Calculated properties

r2SCAN+rVV10//rev-vdW-DF2 gives the reaction AlH3(N(CH3)3)* → AlH3* + N(CH3)3* on Al/Ni-terminated NiAl(110) precovered with 3.2 CH2CHCH2 per nm² (in-plane cell area 0.94 nm²) (remark: the same calculation in rev-vdW-DF2 missed its lab check on clean surfaces' barriers; only an estimate, as no saddle converged) an activation barrier from the adsorbed reactant of 0.58 eV and an energy of the transition state relative to the gas-phase reactant of -1.28 eV.
RPBE//rev-vdW-DF2 gives the decomposition step of surface-bound cyclic CH(O)CHCHCHCH to cyclic CCHCH(O)CHCH plus adsorbed H on Ir(211) an activation barrier from the adsorbed reactant of 1.08 eV.
r2SCAN+rVV10//rev-vdW-DF2 predicts that the decomposition of surface-bound RuOF to surface-bound RuF and O on Ru(0001) with 5.9 coadsorbed N atoms per nm² (in-plane cell area 1.02 nm²) (remark: the same calculation in rev-vdW-DF2 missed its lab check on clean surfaces' barriers) has an activation barrier from the adsorbed reactant of 0.28 eV, a reverse activation barrier from the separately adsorbed products of 0.64 eV and an energy of the transition state less that on the clean surface, both relative to the gas of 1.00 eV.
RPBE//rev-vdW-DF2 predicts that the formation of Co(Me-amd)* and O* from CoO(Me-amd)* on the (0001) surface of cobalt (Me-amd: N,N'-dimethylacetamidinate) has an activation barrier from the adsorbed reactant of 1.20 eV.
rev-vdW-DF2 predicts that the reaction AlH2(N(CH3)3)* → AlH2* + N(CH3)3* on Rh(111) (remark: this method missed its lab check) has an activation barrier from the adsorbed reactant of 1.17 eV.
rev-vdW-DF2 gives cleavage of chlorine from surface-bound SiCl$_3$N(CH$_3$)$_2$, with SiCl$_2$N(CH$_3$)$_2$ and Cl both staying adsorbed, on tetragonal MoSi$_2$(112) terminated by silicon (remark: this method missed its lab check; the saddle is mainly another motion than the bond's breaking) an activation barrier from the adsorbed reactant of 0.65 eV and an energy of the transition state relative to the gas-phase reactant of -0.31 eV.
r2SCAN+rVV10//rev-vdW-DF2 gives dissociation of adsorbed SiHF$_3$ into adsorbed SiHF$_2$ and an adsorbed F atom on Si-terminated MnP-type RhSi(011) (axes b < a < c) (remark: the same calculation in rev-vdW-DF2 missed its lab check; only an estimate, as no saddle converged; the top lies below the separated reactants or products) an activation barrier from the adsorbed reactant of -0.10 eV and an energy of the transition state relative to the gas-phase reactant of -0.40 eV.
optB88-vdW//rev-vdW-DF2 predicts that the elementary step SiBrCH3* + * → SiCH3* + Br* on tetragonal WSi2(112) with Si termination (remark: the same calculation in rev-vdW-DF2 missed its lab check) has an activation barrier from the adsorbed reactant of 0.23 eV.